Relaxed structures from a DFT study of these cases:
- an O vacancy with added H near the interface of amorphous HfO2 on amorphous SiO2 (model 2)
- an O vacancy near the interface of amorphous HfO2 on amorphous SiO2 (model 2)

They can include metastable forms and reference structures, such as a clean host or a free molecule. Learned potentials proposed many of the starting structures, and made any amorphous part.

A periodic cell (HHf40O149Si35, charge +1), relaxed in r2SCAN:
225
Lattice="11 0 0 0 11 0 0 0 24.807" pbc="T T T"
O 3.145 1.676 0.018
Hf 7.731 1.768 0.299
O 4.98 9.387 0.437
O 2.448 9.887 0.447
O 7.263 8.06 0.477
Hf 1.427 0.727 0.654
O 0.787 7.644 0.677
O 8.733 3.334 1.043
Hf 6.688 4.519 1.092
O 5.373 6.177 1.189
Hf 8.664 9.271 1.269
O 4.594 3.832 1.443
Hf 10.565 4.182 1.467
Hf 4.541 1.85 1.628
O 0.32 2.204 1.628
Hf 3.417 5.538 1.629
O 8.261 0.21 1.703
Hf 5.425 8.059 1.839
O 6.554 2.211 2.024
O 3.403 7.754 1.97
Hf 1.562 8.692 2.124
O 1.597 4.485 2.152
O 0.675 10.656 2.216
O 9.971 8.534 2.471
O 2.767 1.245 2.599
O 7.408 5.215 2.72
O 5.117 0.288 2.908
O 6.846 9.226 2.86
O 10.289 5.496 2.968
Hf 7.083 0.37 3.333
Hf 0.708 1.367 3.52
O 1.196 7.257 3.596
O 3.299 5.655 3.676
Hf 1.29 5.175 4
O 5.446 7.193 3.989
Hf 10.14 7.309 3.997
O 2.298 9.658 4.146
Hf 3.64 0.193 4.328
O 0.012 3.176 4.326
Hf 7.236 5.537 4.6
O 7.58 1.777 4.691
O 8.263 7.325 4.721
O 10.249 0.725 4.797
O 7.925 10.153 4.925
Hf 6.525 8.612 5.042
O 2.012 1.347 5.051
O 4.489 1.916 5.06
O 5.541 4.455 5.054
O 10.729 8.868 5.283
O 4.995 9.982 5.273
O 8.166 4.063 5.439
Hf 4.284 6.032 5.404
O 10.976 5.968 5.468
Hf 9.477 2.556 5.612
O 2.431 4.555 5.656
Hf 6.2 2.678 5.949
Hf 1.678 8.96 5.918
Hf 9.492 10.349 6.149
Hf 2.939 2.761 6.218
O 6.384 6.681 6.244
O 3.05 7.483 6.214
O 2.845 10.417 6.818
O 6.056 0.921 7.059
O 8.917 1.075 7.116
O 6.444 8.996 7.07
O 10.114 3.725 7.205
O 4.562 3.157 7.283
Hf 0.078 5.584 7.354
O 0.349 10.167 7.44
Hf 4.886 10.255 7.522
O 9.024 8.888 7.638
O 7.158 3.312 7.74
O 4.434 5.709 7.654
O 1.831 2.209 7.766
O 0.985 7.511 7.759
Hf 7.515 7.421 7.865
O 9.291 6.275 7.953
O 1.816 5.017 8.257
Hf 2.986 6.842 8.335
Hf 1.732 0.262 8.572
Hf 7.293 1.241 8.726
Hf 8.766 4.201 8.754
O 3.949 8.621 8.761
Hf 10.645 8.692 8.835
Hf 5.331 4.166 8.857
O 3.628 0.567 9.02
O 7.188 5.474 9.236
O 6.018 10.654 9.172
Hf 1.46 3.413 9.486
O 10.641 4.655 9.577
O 7.023 8.138 9.587
O 0.531 1.54 9.749
O 5.888 2.397 9.722
O 8.825 2.455 9.703
O 3.494 3.455 9.947
O 1.609 9.542 9.895
O 8.049 0.123 10.315
O 10.213 10.017 10.284
O 5.016 5.454 10.442
O 2.775 6.785 10.39
O 10.663 7.463 10.481
Hf 4.389 1.396 10.759
Hf 3.389 8.741 10.788
Hf 9.833 0.974 10.854
Hf 6.477 9.75 10.901
Hf 6.597 6.608 11.04
O 4.466 10.367 11.198
O 1.491 4.451 11.286
Hf 10.854 5.639 11.447
O 5.216 8.027 11.368
Hf 3.449 4.99 11.629
O 2.668 1.659 11.774
H 10.209 2.802 11.811
Hf 0.235 9.096 11.848
O 9.151 4.786 11.936
O 7.835 8.085 11.893
O 6.005 1.074 11.97
O 0.412 0.305 12.233
O 8.681 1.448 12.59
O 2.183 9.116 12.599
Si 8.948 3.256 12.689
O 4.689 3.81 12.696
O 7.302 3.321 12.843
O 6.435 5.784 12.804
O 0.511 7.164 12.809
Si 1.636 1.177 12.916
O 7.311 10.226 12.925
Si 7.178 0.909 13.018
O 9.789 9.33 13.133
Si 8.259 8.887 13.219
Si 6.097 4.309 13.341
O 2.879 6.043 13.25
O 0.502 4.964 13.69
O 1.075 2.424 13.775
Si 1.438 6.309 13.881
O 2.412 0.261 14.011
O 9.63 3.318 14.184
Si 2.365 9.67 14.157
Si 0.197 3.562 14.482
O 6.846 1.191 14.553
O 7.889 8.145 14.577
O 3.714 9.001 14.682
O 6.123 4.303 14.958
O 1.109 9.301 15.134
O 1.416 6.806 15.418
O 8.315 5.736 15.615
O 5.938 9.944 15.672
Si 6.068 0.538 15.8
Si 8.498 7.343 15.845
O 4.569 1.147 15.937
O 0.603 3.823 16.013
O 10.039 7.769 15.956
Si 4.656 9.007 15.987
Si 7.144 4.72 16.139
Si 0.611 8.067 16.093
O 5.172 7.521 16.275
O 7.726 3.391 16.844
O 2.605 2.484 16.97
O 6.894 0.914 17.135
O 7.643 7.731 17.172
Si 4.052 1.876 17.3
O 6.325 5.468 17.318
O 3.817 9.533 17.259
Si 1.304 3.333 17.388
Si 6.179 7.053 17.458
O 5.252 2.883 17.739
O 0.892 8.303 17.665
Si 6.821 2.413 17.762
O 0.137 2.539 18.204
O 1.86 4.485 18.406
O 3.9 0.829 18.522
Si 3.612 10.26 18.692
O 5.568 7.434 18.872
Si 0.829 9.083 19.105
O 7.386 2.34 19.247
O 2.108 10.043 19.177
O 10.555 10.078 19.248
O 9.592 4.304 19.53
Si 10.572 2.998 19.66
O 4.596 9.665 19.815
Si 2.043 4.382 20.031
O 8.145 10.9 20.137
Si 5.223 8.242 20.213
Si 8.124 1.489 20.389
O 9.709 1.867 20.4
O 0.817 8.101 20.391
Si 9.467 10.006 20.445
O 3.499 3.842 20.491
O 7.848 6.203 20.491
O 9.054 8.461 20.471
O 0.88 3.365 20.554
O 1.841 5.813 20.702
Si 9.064 5.171 20.798
O 4.259 7.335 21.13
O 6.556 8.503 21.063
Si 7.91 7.655 21.227
O 10.294 6.063 21.288
Si 0.723 6.787 21.33
O 5.944 4.116 21.598
O 7.353 1.89 21.75
Si 4.359 3.95 21.858
O 10.046 10.389 21.904
O 8.549 4.196 21.986
Si 7.19 3.399 22.344
O 4.206 2.485 22.606
O 3.908 5.287 22.682
Si 4.31 6.884 22.687
O 8.235 7.532 22.815
O 0.987 7.037 22.899
O 3.902 10.751 23.205
O 5.789 6.947 23.319
Si 10.003 10.83 23.449
O 3.494 8.077 23.471
Si 4.25 1.271 23.657
O 0.421 0.496 23.841
O 8.853 0.919 23.779
O 6.901 3.263 23.939
Si 7.249 7.024 23.991
Si 3.709 9.479 24.264
Si 1.02 6.446 24.419
O 9.675 9.601 24.468
O 7.691 5.639 24.626
O 5.548 1.215 24.675
O 10.933 5.254 24.697
O 2.478 5.83 24.761

A periodic cell (HHf40O149Si35, net moment 1 μB), relaxed in r2SCAN:
225
Lattice="11 0 0 0 11 0 0 0 24.807" pbc="T T T"
O 3.116 1.67 0.001
Hf 7.712 1.771 0.312
O 4.956 9.382 0.434
O 2.421 9.891 0.444
O 7.247 8.03 0.488
Hf 1.397 0.731 0.669
O 0.727 7.68 0.7
O 8.71 3.335 1.042
Hf 6.629 4.508 1.092
O 5.311 6.165 1.144
Hf 8.603 9.277 1.302
O 4.522 3.842 1.431
Hf 10.521 4.209 1.471
Hf 4.506 1.864 1.616
O 0.279 2.217 1.623
Hf 3.352 5.548 1.625
O 8.221 0.234 1.723
Hf 5.394 8.032 1.83
O 6.51 2.287 1.997
O 3.361 7.754 1.952
O 1.538 4.497 2.149
Hf 1.537 8.7 2.155
O 0.641 10.661 2.225
O 9.884 8.53 2.512
O 2.732 1.254 2.578
O 7.368 5.277 2.675
O 6.818 9.231 2.834
O 5.098 0.323 2.896
O 10.228 5.495 2.988
Hf 7.052 0.378 3.361
Hf 0.647 1.395 3.523
O 1.137 7.252 3.582
O 3.241 5.661 3.666
O 5.397 7.211 3.905
Hf 1.241 5.169 4.017
Hf 10.094 7.307 4.037
O 2.27 9.644 4.148
Hf 3.594 0.201 4.3
O 10.991 3.205 4.354
Hf 7.159 5.543 4.563
O 7.532 1.796 4.693
O 10.173 0.769 4.754
O 8.223 7.312 4.817
O 7.866 10.157 4.916
O 1.957 1.327 5.039
O 5.485 4.436 5.009
Hf 6.44 8.617 5.009
O 4.434 1.894 5.075
O 4.951 10.004 5.239
O 10.7 8.894 5.27
O 8.104 4.091 5.408
Hf 4.228 6.015 5.41
O 10.958 5.98 5.493
Hf 9.421 2.604 5.643
O 2.401 4.532 5.645
Hf 1.642 8.97 5.95
Hf 6.154 2.68 5.966
O 6.229 6.69 6.136
Hf 9.456 10.378 6.121
Hf 2.877 2.731 6.232
O 3.028 7.5 6.19
O 2.796 10.412 6.846
O 6.039 0.91 7.047
O 6.327 8.948 7.042
O 8.912 1.097 7.1
O 9.998 3.806 7.207
O 4.513 3.143 7.265
Hf 0.055 5.56 7.395
O 8.895 8.966 7.533
O 0.305 10.123 7.475
Hf 4.846 10.266 7.529
O 4.354 5.697 7.62
O 7.146 3.26 7.747
O 0.98 7.546 7.737
O 1.798 2.175 7.789
Hf 7.45 7.377 7.755
O 9.39 6.505 8.047
O 1.813 5.033 8.249
Hf 2.956 6.866 8.324
Hf 1.698 0.199 8.655
Hf 7.288 1.248 8.716
Hf 10.463 8.574 8.725
Hf 5.305 4.175 8.811
O 6.98 5.555 8.766
O 3.939 8.633 8.766
Hf 8.7 4.279 8.909
O 3.619 0.547 9.028
O 6.038 10.623 9.145
Hf 1.469 3.413 9.511
O 10.687 4.583 9.494
O 7.139 8.097 9.521
O 5.864 2.38 9.7
O 8.824 2.441 9.715
O 0.515 1.541 9.782
O 3.483 3.499 9.959
O 1.704 9.584 10.033
O 10.244 9.983 10.182
O 8.051 0.109 10.325
O 2.892 6.751 10.372
O 10.741 7.433 10.425
O 5.157 5.356 10.486
O 8.639 5.399 10.686
Hf 9.832 0.925 10.836
Hf 4.423 1.36 10.767
Hf 3.491 8.702 10.827
Hf 6.541 9.633 10.828
Hf 6.811 6.48 10.928
O 4.563 10.35 11.229
O 1.416 4.509 11.275
O 5.322 7.977 11.281
Hf 10.595 5.582 11.357
Hf 3.441 5.015 11.597
O 2.687 1.667 11.743
Hf 0.284 9.019 11.747
O 7.909 8.089 11.828
O 5.979 1.237 12.071
O 0.423 0.317 12.208
O 8.697 1.426 12.625
O 2.185 8.987 12.625
H 9.406 4.687 12.717
O 4.718 3.945 12.754
O 6.564 5.858 12.79
O 0.362 7.055 12.775
Si 1.671 1.147 12.886
O 7.292 10.201 12.865
Si 7.171 0.862 13.023
Si 8.976 3.153 12.958
O 7.378 3.416 13.013
O 9.823 9.378 13.036
O 2.81 6.061 13.204
Si 8.31 8.893 13.152
Si 6.132 4.432 13.376
O 1.173 2.369 13.817
O 0.508 4.868 13.815
Si 1.356 6.259 13.835
O 2.483 0.197 13.926
Si 2.382 9.618 14.144
O 9.727 3.058 14.412
O 7.943 8.17 14.528
O 6.919 1.114 14.582
Si 0.288 3.464 14.581
O 3.731 8.972 14.709
O 6.106 4.447 15.001
O 1.135 9.337 15.161
O 1.38 6.828 15.363
O 8.356 5.77 15.63
O 5.953 9.912 15.723
Si 6.118 0.504 15.831
Si 8.517 7.387 15.822
O 4.628 1.141 15.981
O 10.043 7.837 15.977
Si 4.665 8.976 16.012
O 0.691 3.741 16.109
Si 0.625 8.083 16.081
Si 7.177 4.763 16.16
O 5.178 7.487 16.301
O 7.752 3.395 16.8
O 2.679 2.456 17.096
O 7.648 7.783 17.14
O 6.957 0.902 17.153
O 3.836 9.498 17.295
Si 4.134 1.851 17.362
O 6.419 5.485 17.395
Si 1.365 3.29 17.491
Si 6.216 7.068 17.476
O 0.916 8.297 17.664
Si 6.895 2.411 17.755
O 5.324 2.869 17.788
O 0.208 2.486 18.313
O 1.87 4.483 18.486
O 4.005 0.786 18.572
Si 3.629 10.235 18.721
O 5.607 7.456 18.888
Si 0.84 9.086 19.095
O 7.505 2.358 19.223
O 2.103 10.072 19.164
O 10.557 10.068 19.257
O 9.627 4.278 19.564
Si 10.611 2.978 19.741
O 4.558 9.621 19.879
Si 2.052 4.398 20.108
O 8.162 10.902 20.141
Si 5.23 8.214 20.245
Si 8.159 1.488 20.402
O 0.834 8.103 20.384
O 9.746 1.853 20.488
O 3.514 3.858 20.531
O 7.856 6.188 20.499
O 9.05 8.448 20.472
Si 9.472 9.991 20.458
O 0.897 3.38 20.651
Si 9.075 5.16 20.812
O 1.854 5.826 20.784
O 4.278 7.273 21.138
O 6.562 8.491 21.091
Si 7.916 7.639 21.243
O 10.297 6.07 21.286
Si 0.715 6.813 21.355
O 5.953 4.13 21.608
O 7.335 1.895 21.728
Si 4.375 3.948 21.896
O 10.033 10.358 21.926
O 8.558 4.187 22.001
Si 7.192 3.395 22.349
O 4.221 2.471 22.61
O 3.924 5.269 22.745
Si 4.308 6.871 22.711
O 8.245 7.508 22.828
O 0.924 7.102 22.922
O 3.883 10.739 23.198
O 5.789 6.973 23.318
O 3.476 8.072 23.462
Si 9.967 10.823 23.468
Si 4.235 1.254 23.66
O 8.817 0.922 23.767
O 0.384 0.492 23.858
O 6.878 3.243 23.933
Si 7.244 7.006 23.999
Si 3.683 9.473 24.268
Si 0.953 6.49 24.438
O 9.618 9.609 24.494
O 7.65 5.602 24.606
O 5.524 1.198 24.683
O 10.861 5.299 24.703
O 2.406 5.855 24.758

A periodic cell (HHf40O149Si35, charge +1), relaxed in r2SCAN:
225
Lattice="11 0 0 0 11 0 0 0 24.807" pbc="T T T"
Hf 7.724 1.778 0.302
O 4.966 9.365 0.425
O 2.433 9.886 0.428
O 7.25 8.027 0.508
Hf 1.411 0.731 0.66
O 0.73 7.695 0.684
O 8.722 3.336 1.044
Hf 6.642 4.502 1.115
O 5.328 6.166 1.17
Hf 8.616 9.286 1.284
O 4.528 3.844 1.43
Hf 10.53 4.219 1.463
Hf 4.516 1.867 1.607
O 0.294 2.224 1.619
Hf 3.365 5.552 1.629
O 8.228 0.237 1.709
Hf 5.403 8.04 1.84
O 6.52 2.296 1.99
O 3.371 7.763 1.959
O 1.548 4.506 2.149
Hf 1.546 8.704 2.146
O 0.659 10.666 2.222
O 9.893 8.549 2.506
O 2.744 1.261 2.571
O 7.382 5.266 2.698
O 6.823 9.24 2.845
O 5.112 0.328 2.89
O 10.237 5.506 2.983
Hf 7.065 0.386 3.351
Hf 0.658 1.405 3.515
O 1.141 7.262 3.579
O 3.248 5.677 3.668
O 5.411 7.211 3.929
Hf 1.246 5.179 4.013
Hf 10.102 7.324 4.029
O 2.283 9.655 4.162
Hf 3.609 0.21 4.288
O 0.009 3.217 4.365
Hf 7.171 5.554 4.579
O 10.177 0.786 4.746
O 7.538 1.806 4.689
O 8.233 7.324 4.825
O 7.866 10.172 4.92
O 1.971 1.327 5.033
O 5.491 4.446 5.022
Hf 6.448 8.63 5.02
O 4.448 1.905 5.07
O 10.709 8.907 5.283
O 4.95 10.012 5.251
O 8.095 4.09 5.436
Hf 4.234 6.022 5.409
O 10.954 5.986 5.488
Hf 9.432 2.619 5.646
O 2.42 4.54 5.641
Hf 6.166 2.689 5.96
Hf 1.653 8.996 5.963
Hf 9.46 10.403 6.11
Hf 2.886 2.736 6.219
O 6.252 6.685 6.165
O 3.047 7.52 6.202
O 2.797 10.43 6.897
O 6.038 0.92 7.055
O 8.911 1.122 7.096
O 6.322 8.952 7.054
O 9.987 3.827 7.234
O 4.514 3.144 7.269
Hf 0.045 5.595 7.388
O 8.876 8.995 7.529
O 0.297 10.157 7.491
Hf 4.847 10.272 7.535
O 4.374 5.706 7.644
O 0.985 7.575 7.725
O 1.789 2.186 7.778
O 7.139 3.275 7.774
Hf 7.46 7.385 7.761
O 9.401 6.553 8.074
O 1.812 5.067 8.228
Hf 2.967 6.886 8.312
Hf 1.712 0.233 8.7
Hf 7.272 1.249 8.715
Hf 10.462 8.623 8.691
Hf 5.324 4.157 8.807
O 3.952 8.651 8.782
O 7.035 5.546 8.859
Hf 8.717 4.255 8.955
O 3.605 0.58 9.129
O 6.023 10.62 9.151
Hf 1.47 3.422 9.466
O 10.694 4.631 9.484
O 7.132 8.07 9.538
O 5.859 2.376 9.726
O 8.833 2.438 9.743
O 0.545 1.586 9.856
O 3.461 3.488 9.969
O 1.72 9.594 10.052
O 10.237 9.972 10.198
O 8.051 0.07 10.265
O 2.891 6.779 10.374
O 10.799 7.463 10.385
O 5.157 5.343 10.481
Hf 3.513 8.733 10.827
Hf 6.557 9.627 10.818
Hf 9.773 0.908 10.876
Hf 4.455 1.381 10.88
O 8.699 5.317 10.869
Hf 6.801 6.466 10.945
O 1.407 4.544 11.236
Hf 10.671 5.707 11.268
O 5.334 7.967 11.277
O 4.619 10.364 11.29
Hf 3.424 5.027 11.526
Hf 0.323 9.079 11.748
O 7.936 8.024 11.831
O 2.729 1.64 11.902
O 6.068 1.309 12.134
O 0.457 0.228 12.188
O 8.784 1.349 12.565
O 2.221 9.032 12.646
O 4.64 3.855 12.709
O 6.381 5.882 12.843
O 0.45 7.09 12.751
O 7.304 10.165 12.849
Si 1.623 1.103 12.937
Si 7.314 0.868 13.015
Si 8.319 8.871 13.128
O 9.839 9.313 13.066
H 9.168 5.507 13.238
O 2.89 6.046 13.185
Si 5.868 4.509 13.491
O 7.325 3.679 13.6
O 0.542 4.877 13.683
O 0.899 2.304 13.762
Si 1.433 6.256 13.783
O 2.346 0.194 14.082
Si 8.607 4.482 14.12
Si 2.323 9.597 14.194
O 7.927 8.082 14.491
O 7.004 1.042 14.596
Si 0.318 3.542 14.566
O 9.696 3.461 14.677
O 3.668 8.949 14.772
O 5.566 4.628 15.119
O 1.038 9.217 15.144
O 1.468 6.743 15.34
O 8.059 5.538 15.442
Si 8.483 7.25 15.727
O 5.951 9.854 15.699
Si 6.128 0.449 15.792
O 10.055 7.413 15.834
O 4.631 1.089 15.944
O 0.917 3.856 16.013
Si 0.596 7.927 16.04
Si 4.661 8.936 16.024
Si 6.704 4.672 16.239
O 5.226 7.455 16.309
O 7.465 3.336 16.673
O 2.61 2.31 17.09
O 7.722 7.569 17.099
O 6.9 0.821 17.174
Si 4.077 1.744 17.335
O 3.875 9.399 17.346
Si 1.411 3.317 17.443
O 6.304 5.474 17.549
Si 6.217 7.082 17.529
O 0.757 8.202 17.626
Si 6.784 2.321 17.759
O 5.223 2.805 17.799
O 0.128 2.637 18.182
O 1.986 4.468 18.438
O 4 0.697 18.557
Si 3.583 10.163 18.739
O 5.716 7.626 18.911
Si 0.759 9.04 19.045
O 2.026 10.022 19.042
O 7.478 2.378 19.178
O 10.496 10.043 19.21
O 9.564 4.346 19.529
Si 10.566 3.057 19.652
O 4.423 9.585 19.979
Si 2.072 4.401 20.072
O 8.144 10.93 20.112
Si 5.226 8.243 20.316
Si 8.154 1.517 20.365
O 9.736 1.893 20.381
O 0.798 8.095 20.356
Si 9.447 10.014 20.445
O 3.506 3.839 20.542
O 7.817 6.235 20.532
O 9.009 8.477 20.498
O 0.871 3.41 20.55
O 1.849 5.834 20.732
Si 9.042 5.202 20.813
O 4.337 7.184 21.131
O 6.536 8.555 21.184
O 10.287 6.081 21.281
Si 0.712 6.808 21.338
Si 7.888 7.678 21.296
O 5.947 4.133 21.6
O 7.35 1.919 21.697
Si 4.374 3.929 21.902
O 10.035 10.41 21.893
O 8.551 4.208 21.992
Si 7.191 3.408 22.343
O 4.241 2.446 22.598
Si 4.324 6.829 22.723
O 3.909 5.236 22.761
O 0.948 7.091 22.902
O 8.248 7.515 22.865
O 3.902 10.725 23.188
O 5.802 6.914 23.341
O 3.505 8.064 23.43
Si 9.974 10.846 23.449
O 8.832 0.952 23.746
Si 4.254 1.237 23.656
O 0.396 0.494 23.848
O 6.883 3.249 23.925
Si 7.253 6.989 24.032
Si 3.697 9.461 24.256
Si 0.968 6.499 24.429
O 9.611 9.626 24.464
O 7.685 5.597 24.644
O 5.542 1.191 24.68
O 10.881 5.304 24.694
O 3.132 1.661 24.798
O 2.424 5.878 24.763

A periodic cell (HHf40O149Si35, charge +2, net moment 1 μB), relaxed in r2SCAN:
225
Lattice="11 0 0 0 11 0 0 0 24.807" pbc="T T T"
O 3.11 1.673 0.065
Hf 7.686 1.737 0.33
O 7.245 8.083 0.459
O 4.943 9.399 0.454
O 2.405 9.868 0.473
Hf 1.393 0.704 0.679
O 0.759 7.591 0.702
Hf 6.681 4.55 1.03
O 8.688 3.317 1.06
O 5.338 6.165 1.133
Hf 8.689 9.245 1.241
O 4.611 3.807 1.474
Hf 10.538 4.137 1.47
Hf 3.397 5.496 1.636
O 8.245 0.153 1.714
Hf 4.514 1.821 1.67
O 0.272 2.161 1.663
Hf 5.39 8.037 1.814
O 3.371 7.714 1.98
O 6.535 2.097 2.086
Hf 1.531 8.646 2.139
O 1.571 4.437 2.165
O 0.629 10.609 2.236
O 9.916 8.461 2.5
O 2.725 1.209 2.634
O 7.408 5.235 2.67
O 5.06 0.21 2.917
O 6.798 9.166 2.875
O 10.267 5.433 2.989
Hf 7.038 0.307 3.325
Hf 0.663 1.309 3.547
O 1.157 7.211 3.636
O 3.261 5.609 3.69
Hf 1.26 5.125 4.013
O 5.422 7.107 3.954
Hf 10.097 7.233 4.017
O 2.265 9.593 4.155
Hf 3.601 0.129 4.341
O 10.958 3.107 4.369
Hf 7.18 5.453 4.557
O 7.544 1.675 4.73
O 10.215 0.656 4.838
O 8.237 7.223 4.84
O 7.901 10.065 4.915
O 5.488 4.359 4.998
Hf 6.49 8.531 4.988
O 1.969 1.277 5.085
O 4.449 1.848 5.066
O 10.698 8.791 5.295
O 4.975 9.912 5.283
O 8.102 3.982 5.428
Hf 4.252 5.951 5.418
O 10.944 5.892 5.495
Hf 9.431 2.48 5.638
O 2.391 4.5 5.683
Hf 6.166 2.623 5.93
Hf 1.646 8.871 5.91
Hf 9.446 10.249 6.142
Hf 2.904 2.697 6.223
O 6.276 6.537 6.204
O 3.024 7.406 6.245
O 2.847 10.335 6.813
O 6.429 8.845 7.02
O 5.992 0.853 7.07
O 8.861 0.937 7.168
O 10.066 3.613 7.237
O 4.54 3.094 7.273
Hf 0.066 5.462 7.374
O 0.354 10.089 7.444
Hf 4.912 10.14 7.482
O 9.012 8.765 7.633
O 7.162 3.143 7.741
O 4.381 5.627 7.71
Hf 7.497 7.234 7.746
O 1.877 2.135 7.823
O 0.935 7.418 7.787
O 9.242 6.111 7.949
O 1.798 4.931 8.325
Hf 2.939 6.767 8.36
Hf 1.8 0.173 8.53
Hf 7.265 1.158 8.67
Hf 8.715 4.133 8.798
O 3.911 8.575 8.777
Hf 10.627 8.669 8.826
Hf 5.272 4.065 8.869
O 7.036 5.339 9.04
O 3.688 0.429 9.071
O 6.246 10.409 9.051
O 7.044 7.864 9.526
Hf 1.428 3.316 9.578
O 10.625 4.577 9.558
O 0.531 1.402 9.702
O 5.847 2.255 9.719
O 8.814 2.329 9.704
O 1.543 9.492 9.94
O 3.466 3.377 10.045
O 10.066 9.999 10.291
O 2.814 6.749 10.439
O 5.052 5.276 10.534
O 10.649 7.4 10.456
O 7.768 0.234 10.751
Hf 9.927 1.014 10.837
Hf 4.357 1.345 10.829
Hf 3.377 8.709 10.791
Hf 6.442 9.382 10.762
Hf 6.674 6.37 10.997
O 4.609 10.3 11.195
O 1.435 4.504 11.295
O 8.635 5.139 11.267
O 5.188 7.859 11.283
Hf 10.726 5.584 11.379
Hf 3.393 4.983 11.696
O 2.593 1.608 11.776
O 7.796 8.017 11.849
Hf 0.163 9.059 11.851
H 8.326 4.521 11.967
O 0.371 0.235 12.257
Si 7.231 0.647 12.257
O 5.843 1.379 12.251
O 2.143 9.054 12.604
O 8.619 1.432 12.716
O 0.328 7.094 12.806
Si 1.571 1.139 12.934
O 4.628 3.917 12.891
O 6.384 5.85 12.874
O 7.094 10.13 12.884
O 9.662 9.35 13.088
Si 8.149 8.851 13.186
O 7.39 3.583 13.325
O 2.622 5.888 13.334
Si 5.986 4.466 13.571
O 0.97 2.399 13.749
O 0.106 4.873 13.674
Si 1.165 6.187 13.906
O 2.354 0.232 14.023
Si 8.223 2.397 14.022
Si 2.376 9.632 14.152
Si 0.093 3.466 14.554
O 7.79 8.145 14.562
O 3.79 9.076 14.644
O 9.574 2.909 14.694
O 7.239 1.358 14.771
O 5.924 4.564 15.181
O 1.163 9.22 15.154
O 1.165 6.693 15.435
O 6.009 10.119 15.613
O 8.255 5.83 15.719
Si 6.21 0.691 15.859
O 4.729 1.363 15.893
Si 8.438 7.452 15.879
O 9.955 7.941 15.942
Si 4.745 9.14 15.942
O 0.685 3.896 15.976
Si 0.547 8.048 16.116
Si 7.052 4.881 16.3
O 5.258 7.653 16.257
O 2.641 2.558 16.904
O 7.64 3.486 16.869
O 7.64 7.891 17.223
O 3.919 9.653 17.224
O 6.893 0.999 17.29
Si 4.09 1.984 17.273
Si 1.355 3.408 17.372
O 6.339 5.631 17.528
Si 6.176 7.226 17.528
O 0.846 8.258 17.687
O 5.234 2.995 17.837
Si 6.793 2.519 17.872
O 0.159 2.638 18.172
O 1.925 4.542 18.395
O 3.881 0.915 18.462
Si 3.622 10.347 18.66
O 5.498 7.644 18.886
Si 0.828 9.102 19.1
O 2.11 10.059 19.071
O 10.568 10.117 19.241
O 7.403 2.485 19.334
O 9.583 4.367 19.52
Si 10.586 3.077 19.637
O 4.557 9.822 19.864
Si 2.068 4.444 20.026
O 8.163 10.981 20.103
Si 5.183 8.397 20.262
Si 8.163 1.559 20.411
O 9.748 1.928 20.379
O 0.831 8.169 20.425
O 9.025 8.521 20.433
Si 9.465 10.059 20.425
O 0.889 3.44 20.532
O 3.506 3.88 20.505
O 7.822 6.266 20.486
O 1.85 5.876 20.687
Si 9.046 5.235 20.789
O 4.225 7.453 21.147
O 6.542 8.601 21.084
Si 7.887 7.726 21.211
O 10.283 6.13 21.257
Si 0.723 6.829 21.334
O 5.938 4.116 21.632
O 7.415 1.92 21.795
Si 4.35 3.978 21.882
O 10.02 10.428 21.899
O 8.538 4.262 21.986
Si 7.205 3.431 22.367
O 4.162 2.524 22.649
O 3.906 5.339 22.671
Si 4.291 6.936 22.683
O 8.231 7.593 22.795
O 0.972 7.018 22.916
O 3.857 10.772 23.234
O 5.779 7.01 23.29
O 3.456 8.083 23.507
Si 9.997 10.827 23.455
Si 4.207 1.296 23.685
O 0.404 0.518 23.848
O 8.819 0.871 23.833
O 6.902 3.271 23.962
Si 7.237 7.071 23.956
Si 3.67 9.491 24.284
Si 0.997 6.405 24.427
O 9.727 9.568 24.46
O 7.673 5.675 24.576
O 5.513 1.236 24.695
O 10.908 5.212 24.702
O 2.452 5.78 24.774
